First-principles data

compound, symmetry, case, theory, remark, result, observed
brookite TiO₂, Pbca, "neutral V_Ti center, Ti-rich regime", r2SCAN+rVV10, -, defect formation energy 13.66 eV, -
Mn₃Sr₈N₈, C2/m, neutral V_N center, r2SCAN, -, change in net magnetic moment per vacancy -0.88 μB, -
ZnHgO₂, R-3m, neutral V_O center, r2SCAN, -, change in net magnetic moment per vacancy 0.00 μB, -
Au₄Cu₃Pd, P4/mmm, -, r2SCAN, -, density 15.08 g cm⁻³; energy above the lowest-energy combination of other phases 10 meV/atom; cohesive energy (E_coh) 3.76 eV atom⁻¹; density of states at the Fermi level 0.30 per eV per atom, -
GeSi15F64, P-43m, -, rev-vdW-DF2, -, magnetic moment 0.00 Bohr magnetons per atom, -
ZrSeS, P21/m, -, r2SCAN+rVV10, -, volume 24.4 Å3/atom, -
Ni₂Re, Immm, -, r2SCAN, -, shear modulus of elasticity 127 GPa; Young modulus 333 GPa, -
ZrGeTe, P4/nmm, -, "PBEsol, for its lowest face", -, γs 0.28 J m-2; work function 4.73 eV, -
Rh₃Ni₃Ta₂, Amm2, -, r2SCAN, -, density 13.22 g cm⁻³; energy above the lowest-energy combination of other phases 26 meV/atom; cohesive energy (E_coh) 6.22 eV atom⁻¹; density of states at the Fermi level 0.68 per eV per atom, -
GaTmS₃, Ama2, (010)-oriented surface, r2SCAN+rVV10, -, specific surface energy 0.09 J m-2, -
CuGeAsSe, Pmn2₁, -, HSE06, -, volume 22.0 Å3/atom, -
Hf3Si2, P4/mbm, dilute Mg solute, r2SCAN, -, Mg solution enthalpy 0.42 eV; Mg dissolution enthalpy under solute-saturated conditions 0.42 eV; Mg solute misfit volume ΔV -0.9 Å3; solute–vacancy binding energy of magnesium 0.49 eV, -
TiTa3N6, P21/m, -, r2SCAN, -, shear modulus of elasticity 134 GPa; Young modulus 345 GPa, -
ScCd3, P63/mmc, -, r2SCAN, -, density 7.52 g cm⁻³; energy above the lowest-energy combination of other phases -26 meV/atom; cohesive energy (E_coh) 2.05 eV atom⁻¹; density of states at the Fermi level 0.56 per eV per atom, -
Co13Pd2, P-1, -, r2SCAN, -, magnetic moment 1.74 Bohr magnetons per atom, -
Pt₃Te₂, R32, -, r2SCAN, -, surface energy of the most stable facet and termination 0.44 J m-2; work function ϕ of the energetically favoured termination of the easiest-to-form crystal face 4.63 eV, -
Ga₃RuY, Pm-3m, -, r2SCAN, -, theoretical band gap 0.00 eV, -
AgCdInS3, C222, -, r2SCAN+rVV10, -, volume 24.5 Å3/atom, -
PdTi₆Ge, Pm-3, -, r2SCAN, the magnetic order is undecided, maximum local magnetic moment 0.06 μB; net magnetization 0.05 T; absolute value of the spin polarization at EF 14 %; energy of the lowest non-ferromagnetic order relative to the ferromagnetic state 1 meV per magnetic atom, -
Cu2ZnSiTe2S2, C2, -, r2SCAN, -, density 5.09 g cm⁻³; energy above the lowest-energy combination of other phases 77 meV/atom; cohesive energy (E_coh) 3.43 eV atom⁻¹, -
Ni₆La₃Si₂, Im-3m, -, r2SCAN, -, density 7.56 g cm⁻³; energy above the lowest-energy combination of other phases 79 meV/atom; cohesive energy (E_coh) 4.94 eV atom⁻¹; density of states at the Fermi level 0.45 per eV per atom, -
In₂Mg₄N, I4₁/amd, (102)-oriented surface, r2SCAN, -, electron work function 3.45 eV, -
KSn3As3, Pnma, -, r2SCAN+rVV10, -, volume 29.0 Å3/atom, -
AlZn₃Hf₂, R-3m, -, r2SCAN, -, volume 16.3 Å3/atom, -
Sn5O6, P21/c, -, "the study of doping limits (r2SCAN+rVV10, against HSE06's band edges)", -, n-type doping limit below the conduction band minimum -0.18 eV; p-type pinning energy relative to the VBM 0.02 eV, -
PdAs₂, Pa-3, -, r2SCAN+rVV10, -, B0 128 GPa, -
CuPS, Pnma, (011)-oriented surface, r2SCAN, -, electron work function 5.29 eV, -
Ti₇HfSr₂₄O₄₀, I-4m2, -, r2SCANh, -, density 4.95 g cm⁻³; energy above the lowest-energy combination of other phases 89 meV/atom, -
β-Ga₂O₃, -, -, an optimally tuned hybrid with spin-orbit coupling, -, theoretical band gap 5.19 eV, band gap = 4.9 eV (direct)
Al₉Co₈Ti₁₃, R3m, -, r2SCAN, -, density 5.25 g cm⁻³; energy above the lowest-energy combination of other phases -7 meV/atom; cohesive energy (E_coh) 4.86 eV atom⁻¹; density of states at the Fermi level 0.31 per eV per atom, -
Al₂Te₂Se, Imm2, "neutral V_Se center, Se-rich regime", r2SCAN+rVV10, -, defect formation energy 2.56 eV, -
Al₁₂Sr₇BaO₂₄Se₂, R3m, -, HSE06, -, magnetic moment 0.00 Bohr magnetons per atom, -